r2SCAN+rVV10 gives silicon on the sulfur site in rhombohedral MoS₂ (at the 3a Wyckoff position with 3 Mo nearest neighbours, average distance 2.40 Å) a Bader charge of the Si atom (defect charge -1) of 0.15 e and a Bader charge of the Si atom (defect charge -2) of 0.05 e.
scalar-relativistic r2SCAN gives an isolated neutral Ne–Re atom pair (lowest electronic state found, classical scattering, repulsive part of the potential, vs. center-of-mass energy) (remark: not checked against measurements) a momentum-transfer cross section (at 100 eV) of 3.33 Å², a momentum-transfer cross section (at 300 eV) of 1.98 Å², a momentum-transfer cross section (at 1000 eV) of 1.04 Å² and a momentum-transfer cross section (at 3000 eV) of 0.520 Å².
HSE06 on r2SCAN+rVV10 geometries predicts that a (0001)-cut slab of B4 (wurtzite, P63mc) AlN with 6 cationic layers and vacuum on both sides ((2×2) surface cell of 33 Å², F⁻ added to the positive face and H⁺ to the negative face, 3 of each) (remark: not checked against measurements; sensitive to the arrangement of H) has a vacuum level at the polarization's positive face minus that at its negative face of 5.53 eV.
transition-state theory on ωB97M-V//PBE0-D3(BJ) gives the gas-phase reaction SiMe2(OMe)2 + HF → SiMeF(OMe)2 + CH4 (remark: not checked against measurements; the barrier from the reactants' complex may be much higher) a log10 of the rate per molecule in s⁻¹ under 100 Pa of the co-reactant (200 °C) of -12.0, a log10 of the rate per molecule in s⁻¹ under 100 Pa of the co-reactant (300 °C) of -9.5 and a log10 of the rate per molecule in s⁻¹ under 100 Pa of the co-reactant (400 °C) of -7.7.
DD-PBE0 gives O vacancy in amorphous In–Zn–O with a cation ratio In:Zn of 1:3 (electron chemical potential at the CBM, ½O₂ as the reservoir) (remark: a learned potential made the glass; not checked against measurements) a standard deviation over samples of the lowest formation energy plus long-range migration barrier (charge +2) of 0.31 eV.
r2SCAN on HSE06 geometries predicts that titanium in an interstitial position in monoclinic HfO₂ (space group No. 14) (charge -1, spin 1/2, about C1 symmetry, nucleus: Ti with 6 O at 2.05 to 2.64 Å and 3 Hf at 2.51 to 2.79 Å, part of the defect and with the most spin) (remark: transition-metal guests' couplings missed their lab check; much of the isotropic part may be the PAW potential's error; the orbital term is left out, and may be large; in a test radical the isotropic part was over 25% off the all-electron value) has an isotropic ⁴⁷Ti hyperfine coupling a of -31.2 MHz.
r2SCAN gives nitrogen interstitial at the Lomer edge dislocation in Si (space group No. 227) (Burgers vector 1/2⟨110⟩, line along ⟨110⟩, glide plane (001), core structure: 5/7 ring, one defect per 15.4 Å of line) (remark: the crystal between the cell's cores is strongly sheared) a distance from N to its nearest atom (at the core, charge -1) of 1.64 Å, a Löwdin charge of N (at the core, charge -1) of -0.97 e, a distance of its best site from the core's centre (charge -1) of 2.3 Å and an excess Voronoi volume of its best site in the clean core (charge -1) of 10.2 %.
ωB97M-V//PBE0-D3(BJ) gives the gas-phase reaction GeH2(OMe2) → GeH2 + Me2O (remark: not checked against measurements) a bond dissociation enthalpy at 298 K of 68.4 kJ/mol, a Gibbs energy of reaction at 298 K and 1 bar of 29 kJ/mol, a Gibbs energy of reaction at 500 K and 1 bar of 1 kJ/mol and a Gibbs energy of reaction at 700 K and 1 bar of -25 kJ/mol.
ωB97M-V//PBE0-D3(BJ) gives the gas-phase reaction MnF2 → MnF + F a bond dissociation enthalpy at 298 K of 541.0 kJ/mol, a Gibbs energy of reaction at 298 K and 1 bar of 502 kJ/mol, a Gibbs energy of reaction at 500 K and 1 bar of 475 kJ/mol and a Gibbs energy of reaction at 700 K and 1 bar of 449 kJ/mol.
transition-state theory on optB88-vdW//r2SCAN+rVV10 predicts that tricarbonyl(trimethylenemethane)ruthenium adsorbed on a full inhibitor layer of butanal (bound by butanal → C4H7O* + ½ H2; 4.0 per nm²) on bare W(110) (1.48 nm² cell) (remark: not checked against measurements; with estimated vibrations) has a log10 of the rate constant of molecular desorption in s⁻¹ (150 °C) of 12.4.
ωB97X-D3(BJ) predicts that gaseous RuCp(dmpd)⁻ (doublet, rearranged, anion of: (cyclopentadienyl)(2,4-dimethylpentadienyl)ruthenium) (remark: the ion is at best metastable) has a Hirshfeld charge on the Ru atom of 0.26 e and a Hirshfeld spin population on the Ru atom of 0.70.
LAK on r2SCAN geometries gives an O atom (bonded to 1 In and 2 Zn at 1.89 to 2.04 Å) in amorphous In-Ga-Zn-O (In:Ga:Zn = 3:1:2) (no defects, quench #1) (remark: such values missed their lab check; a learned potential made the glass) a quadrupole coupling C_Q of ¹⁷O of 3.92 MHz.